When gas-phase RuO(OH) fragmentation yielding RuO and OH is calculated with r2SCAN-D4//ωB97X-D3(BJ) (remark: not checked against measurements; a ground state's spin is unsure), the bond dissociation energy at 0 K is 3.54 eV.

We ran PBE0-D3(BJ)//ωB97X-D3(BJ) on the gas-phase dissociation Si(nPr)Cl → SiCl + nPr (remark: not checked against measurements) and found that its bond dissociation energy at 0 K is 2.86 eV.

When the gas-phase dissociation AlMe2(NCO) → AlMe(NCO) + CH3 is calculated with CCSD(T)//ωB97X-D3(BJ) (remark: not checked against measurements), the bond dissociation energy at 0 K is 3.58 eV.

When the gas-phase dissociation FeCp(CO)2 → Fe(CO)2 + Cp is calculated with PBE0-D3(BJ)//ωB97X-D3(BJ) (remark: not checked against measurements), the bond dissociation energy at 0 K is 3.83 eV.

We ran r2SCAN-D4//ωB97X-D3(BJ) on the unimolecular decomposition of SiHFBrI(g) to SiHFI(g) and Br(g) (remark: not checked against measurements) and found that its bond dissociation energy at 0 K is 3.92 eV.

We ran ωB97M-V//ωB97X-D3(BJ) on the gas-phase dissociation B(CH2SiMe3)Cl2 → BCl2 + CH2SiMe3 (remark: not checked against measurements) and found that its bond dissociation energy at 0 K is 4.74 eV.

We ran CCSD(T)//ωB97X-D3(BJ) on the unimolecular decomposition of InF$_3$(g) to InF$_2$(g) and F(g) (remark: not checked against measurements) and found that its bond dissociation energy at 0 K is 4.43 eV.

We ran CCSD(T)//ωB97X-D3(BJ) on the unimolecular decomposition of SnF$_3$I(g) to SnF$_2$I(g) and F(g) (remark: not checked against measurements) and found that its bond dissociation energy at 0 K is 4.65 eV.

We ran B2GP-PLYP-D3(BJ)//ωB97X-D3(BJ) on the gas-phase dissociation GeMe3(SiMe3) → GeMe3 + SiMe3 (remark: not checked against measurements) and found that its bond dissociation energy at 0 K is 3.28 eV.

When the unimolecular decomposition of PdF$_3$(g) to PdF$_2$(g) and F(g) is calculated with PBE0-D3(BJ)//ωB97X-D3(BJ) (remark: not checked against measurements; a ground state's spin is unsure), the bond dissociation energy at 0 K is 1.85 eV.

We ran PBE0-D3(BJ)//ωB97X-D3(BJ) on the gas-phase dissociation guan → (CH3)2NC(N)NCH(CH3)2 + iPr (parent molecule: the neutral radical of the N,N'-diisopropyl-2-dimethylamidoguanidinato ligand) (remark: not checked against measurements) and found that its bond dissociation energy at 0 K is 2.94 eV.

We ran r2SCAN-D4//ωB97X-D3(BJ) on the gas-phase dissociation EtCpH → C6H7 (SMILES [CH2]C1=CC=CC1) + CH3 (parent molecule: 1-ethylcyclopentadiene) (remark: not checked against measurements) and found that its bond dissociation energy at 0 K is 2.49 eV.

When the gas-phase dissociation 4-NCC6H4NH2 → C7H5N2 (SMILES N#Cc1ccc([NH])cc1) + H (parent molecule: 4-aminobenzonitrile) is calculated with PBE0-D3(BJ)//ωB97X-D3(BJ) (remark: not checked against measurements), the bond dissociation energy at 0 K is 3.89 eV.

We ran B2GP-PLYP-D3(BJ)//ωB97X-D3(BJ) on the gas-phase dissociation GaH2(NiPr2) → GaH2 + NiPr2 (remark: not checked against measurements) and found that its bond dissociation energy at 0 K is 3.49 eV.

When the gas-phase diatomic LaH dissociating to La + H is calculated with r2SCAN-D4//ωB97X-D3(BJ) (remark: not checked against measurements; includes a large, rough spin-orbit shift; an atom's spin-orbit lowering may be too small), the bond dissociation energy at 0 K is 2.63 eV.

When the unimolecular decomposition of TaCl$_3$Br$_2$(g) to TaCl$_2$Br$_2$(g) and Cl(g) is calculated with ωB97M-V//ωB97X-D3(BJ) (remark: not checked against measurements), the bond dissociation energy at 0 K is 3.47 eV.

We ran ωB97M-V//ωB97X-D3(BJ) on the gas-phase dissociation RhCp(CO)(N2) → Rh(CO)(N2) + Cp (remark: not checked against measurements) and found that its bond dissociation energy at 0 K is 3.07 eV.

We ran CCSD(T)//ωB97X-D3(BJ) on the gas-phase dissociation SeH(vinyl) → Se(vinyl) + H (remark: not checked against measurements) and found that its bond dissociation energy at 0 K is 3.11 eV.

When the gas-phase dissociation GaCl2(NEtMe) → GaCl(NEtMe) + Cl is calculated with B2GP-PLYP-D3(BJ)//ωB97X-D3(BJ) (remark: not checked against measurements), the bond dissociation energy at 0 K is 4.33 eV.

When the unimolecular decomposition of RuO$_2$H(g) to Ru(O)H(g) and O(g) is calculated with PBE0-D3(BJ)//ωB97X-D3(BJ) (remark: not checked against measurements), the bond dissociation energy at 0 K is 4.89 eV.

When the gas-phase dissociation AlH3(PMe3) → AlH2(PMe3) + H is calculated with B2GP-PLYP-D3(BJ)//ωB97X-D3(BJ) (remark: not checked against measurements), the bond dissociation energy at 0 K is 3.54 eV.

When the gas-phase dissociation Htfac → CH3C(O)CHCCF3 + OH (parent molecule: trifluoroacetylacetone (enol)) is calculated with B2GP-PLYP-D3(BJ)//ωB97X-D3(BJ) (remark: not checked against measurements), the bond dissociation energy at 0 K is 5.14 eV.

When the unimolecular decomposition of CrOCl$_2$(g) to CrOCl(g) and Cl(g) is calculated with PBE0-D3(BJ)//ωB97X-D3(BJ) (remark: not checked against measurements), the bond dissociation energy at 0 K is 3.58 eV.

We ran B2GP-PLYP-D3(BJ)//ωB97X-D3(BJ) on the unimolecular decomposition of AsH$_2$Cl(g) to AsHCl(g) and H(g) (remark: not checked against measurements) and found that its bond dissociation energy at 0 K is 2.85 eV.

When the gas-phase dissociation EtNH2 → CH3CHNH2 + H (parent molecule: ethylamine) is calculated with B2GP-PLYP-D3(BJ)//ωB97X-D3(BJ) (remark: not checked against measurements), the bond dissociation energy at 0 K is 3.77 eV.

When the gas-phase dissociation HfF(OH)2 → Hf(OH)2 + F is calculated with B2GP-PLYP-D3(BJ)//ωB97X-D3(BJ) (remark: not checked against measurements), the bond dissociation energy at 0 K is 6.66 eV.

We ran PBE0-D3(BJ)//ωB97X-D3(BJ) on the unimolecular decomposition of Si(O)H(OH)(g) to SiO(OH)(g) and H(g) (remark: not checked against measurements) and found that its bond dissociation energy at 0 K is 3.57 eV.

When the gas-phase dissociation Mo(cod)(CO) → Mo(cod) + CO (cod: 1,5-cyclooctadiene) is calculated with B2GP-PLYP-D3(BJ)//ωB97X-D3(BJ) (remark: not checked against measurements), the bond dissociation energy at 0 K is 1.81 eV.

We ran ωB97M-V//ωB97X-D3(BJ) on the gas-phase dissociation ZrCp(NMe2) → ZrCp + NMe2 (remark: not checked against measurements; a ground state's spin is unsure) and found that its bond dissociation energy at 0 K is 3.81 eV.

When the gas-phase dissociation Hf(OH)4 → Hf(OH)3 + OH is calculated with PBE0-D3(BJ)//ωB97X-D3(BJ) (remark: not checked against measurements), the bond dissociation energy at 0 K is 5.47 eV.

When the gas-phase dissociation AlCl3(thf) → AlCl3 + THF (thf: tetrahydrofuran) is calculated with PBE0-D3(BJ)//ωB97X-D3(BJ) (remark: not checked against measurements), the bond dissociation energy at 0 K is 1.55 eV.

We ran ωB97M-V//ωB97X-D3(BJ) on the gas-phase dissociation AlH2(OtBu) → AlH2 + OtBu (remark: not checked against measurements) and found that its bond dissociation energy at 0 K is 5.06 eV.